DFT results

With HSE06, we obtain for a (001)-oriented monoclinic Y3Pt2Ni surface (P21/m) (slab thickness = 10.5 Å) a near-Fermi-level density of states (DOS, window half-width ≈ 0.2 eV) of 0.537 states/eV per atom.
Calculations on monoclinic FePd3Ag (C2/m) with EAM (force field) yield a VRH shear modulus G of 43.77 GPa, a Hill Young's modulus EH of 120.4 GPa, a Γ-point frequency of the computational cell's topmost phonon branch of 240.5 cm-1, a Hill-averaged Poisson ratio of 0.375, an aggregate compressional wave velocity VP of 4.462 km/s and a transverse sound velocity vt of the polycrystalline aggregate of 1.994 km/s.
Calculations on monoclinic ZrTi2NiSi4 (Pm) with r2SCAN yield a unit cell dimension a of 5.102 angstrom, a cell parameter along the b axis of 3.688 angstrom and a unit-cell parameter c of 6.316 angstrom.
Calculations on Ga incorporated on the Zn sublattice (Ga_Zn) in cubic HfIr2Zn (Fm-3m) (substituted fraction x = 1/8) with r²SCAN+SOC (remark: doubtful) yield a substitution energy E_sub of -0.05 eV.
Calculations on a (100)-oriented orthorhombic ZrNi5B2 surface (Immm) (slab thickness = 5.1 Å) with r²SCAN+SOC yield a near-Fermi-level density of states (DOS, window half-width ≈ 0.2 eV) of 0.593 states/eV per atom.
Calculations on Te incorporated on the As sublattice (Te_As) (site 2 of 2) in tetragonal In8N3As5 (I-4m2) (substituted fraction x = 1/10) with HSE06 yield a near-Fermi-level density of states (DOS, window half-width ≈ 0.4 eV) of 0.075 states/eV per atom.
With PBEsol, we obtain for triclinic Pb6SbSnS8 (P1) (far configuration) a unit cell dimension a of 8.261 angstrom, a cell parameter along the b axis of 8.308 angstrom, a unit-cell parameter c of 11.79 angstrom and a d_min(Sb–Sb) of 7.050 angstrom.
With r2SCAN, we obtain for a neutral Sn-on-Te antisite (Sn_Te) (next to 2 Ba and 4 Sn) in orthorhombic BaSn2Te3 (Pmc21) (relative to the pure elements, supercell of 24 atoms) an E_form of 2.28 eV.